Simulation summary

Crystal; Theory; Remark; Result
amorphous In85Ge15 oxide; r2SCAN+rVV10; a learned potential made the glass; "mean Born charge (Ge) 3.45 e; mean Born charge (In) 3.27 e; mean Born charge (O) -2.10 e"
a-Y0.59Si0.41O1.71; r2SCAN+rVV10; a learned potential made the glass; "mean Born charge (O) -2.05 e; mean Born charge (Si) 3.19 e; mean Born charge (Y) 3.70 e"
amorphous hafnium strontium oxynitride (Hf0.58Sr0.42O0.874N0.471); r2SCAN+rVV10; a learned potential made the glass; "mean Born charge (Hf) 4.16 e; mean Born charge (N) -2.90 e; mean Born charge (O) -2.43 e; mean Born charge (Sr) 2.54 e"
a-Se0.5Sb0.35Ge0.15; r2SCAN+rVV10; a learned potential made the glass; "mean Born charge (Ge) 2.24 e; mean Born charge (Sb) 1.96 e; mean Born charge (Se) -2.08 e"
a-Ge0.5Se0.24As0.17Te0.09; r2SCAN+rVV10; a learned potential made the glass; "mean Born charge (As) -0.79 e; mean Born charge (Ge) 1.63 e; mean Born charge (Se) -2.11 e; mean Born charge (Te) -1.95 e"
amorphous Zr41Ti25La23Sr11 oxide; r2SCAN+rVV10; a learned potential made the glass; "mean Born charge (La) 4.27 e; mean Born charge (O) -2.50 e; mean Born charge (Sr) 2.62 e; mean Born charge (Ti) 4.45 e; mean Born charge (Zr) 5.07 e"
amorphous Si65B27Al8 oxide; r2SCAN+rVV10; "a learned potential made the glass; the cells have voids"; "mean Born charge (Al) 2.64 e; mean Born charge (B) 2.18 e; mean Born charge (O) -1.58 e; mean Born charge (Si) 3.22 e"
amorphous aluminum silicon barium oxynitride (Al0.41Si0.32Ba0.27O1.128N0.265); r2SCAN+rVV10; a learned potential made the glass; "mean Born charge (Al) 2.57 e; mean Born charge (Ba) 2.64 e; mean Born charge (N) -2.20 e; mean Born charge (O) -1.90 e; mean Born charge (Si) 3.01 e"
a-Se0.86Te0.09As0.05; r2SCAN+rVV10; a learned potential made the glass; "mean Born charge (As) 1.64 e; mean Born charge (Se) -0.19 e; mean Born charge (Te) 0.90 e"
a-Hf0.53Al0.19Nb0.17Zr0.11O1.99; r2SCAN+rVV10; a learned potential made the glass; "mean Born charge (Al) 3.09 e; mean Born charge (Hf) 5.03 e; mean Born charge (Nb) 5.59 e; mean Born charge (O) -2.39 e; mean Born charge (Zr) 5.12 e"
melt-quenched amorphous Si0.61Al0.39O0.87N0.63; r2SCAN+rVV10; a learned potential made the glass; "mean Born charge (Al) 2.75 e; mean Born charge (N) -2.22 e; mean Born charge (O) -1.89 e; mean Born charge (Si) 3.21 e"
a-La0.61Al0.39Ox; r2SCAN+rVV10; a learned potential made the glass; "mean Born charge (Al) 2.65 e; mean Born charge (La) 4.00 e; mean Born charge (O) -2.32 e"
amorphous La40Ta35Al25 oxide; r2SCAN+rVV10; a learned potential made the glass; "mean Born charge (Al) 2.95 e; mean Born charge (La) 4.25 e; mean Born charge (O) -2.36 e; mean Born charge (Ta) 5.55 e"
amorphous Sn67Ge18Zn9Al6 oxide; r2SCAN+rVV10; a learned potential made the glass; "mean Born charge (Al) 2.95 e; mean Born charge (Ge) 3.69 e; mean Born charge (O) -2.02 e; mean Born charge (Sn) 4.11 e; mean Born charge (Zn) 2.31 e"
amorphous Hf67Mg33 oxide; r2SCAN+rVV10; a learned potential made the glass; "mean Born charge (Hf) 4.77 e; mean Born charge (Mg) 2.16 e; mean Born charge (O) -2.35 e"
a-Se0.69Ge0.17Sn0.14; r2SCAN+rVV10; a learned potential made the glass; "mean Born charge (Ge) 2.47 e; mean Born charge (Se) -1.18 e; mean Born charge (Sn) 2.82 e"
a-In0.51Ga0.32Al0.17Ox; r2SCAN+rVV10; a learned potential made the glass; "mean Born charge (Al) 2.82 e; mean Born charge (Ga) 2.94 e; mean Born charge (In) 3.22 e; mean Born charge (O) -2.04 e"
amorphous hafnium zirconium oxynitride (Hf0.54Zr0.46O0.8N0.8); r2SCAN+rVV10; a learned potential made the glass; "mean Born charge (Hf) 4.91 e; mean Born charge (N) -3.43 e; mean Born charge (O) -2.79 e; mean Born charge (Zr) 5.01 e"
a-Ge0.4Se0.34As0.26; r2SCAN+rVV10; a learned potential made the glass; "mean Born charge (As) -0.33 e; mean Born charge (Ge) 1.82 e; mean Born charge (Se) -1.87 e"
a-In0.65Ge0.22Zn0.13O1.55; r2SCAN+rVV10; a learned potential made the glass; "mean Born charge (Ge) 3.46 e; mean Born charge (In) 3.27 e; mean Born charge (O) -2.05 e; mean Born charge (Zn) 2.17 e"
a-Ga0.63Zn0.32Sn0.05O1.36; r2SCAN+rVV10; a learned potential made the glass; "mean Born charge (Ga) 2.91 e; mean Born charge (O) -1.98 e; mean Born charge (Sn) 3.85 e; mean Born charge (Zn) 2.13 e"
a-Ge0.44Te0.23Si0.21Se0.12; r2SCAN+rVV10; a learned potential made the glass; "mean Born charge (Ge) 0.87 e; mean Born charge (Se) -2.00 e; mean Born charge (Si) 0.94 e; mean Born charge (Te) -1.55 e"
a-Zr0.81Ta0.19O2.1; r2SCAN+rVV10; a learned potential made the glass; "mean Born charge (O) -2.59 e; mean Born charge (Ta) 6.05 e; mean Born charge (Zr) 5.25 e"
a-Ge0.44Se0.39Sb0.17; r2SCAN+rVV10; a learned potential made the glass; "mean Born charge (Ge) 1.50 e; mean Born charge (Sb) 1.10 e; mean Born charge (Se) -2.10 e"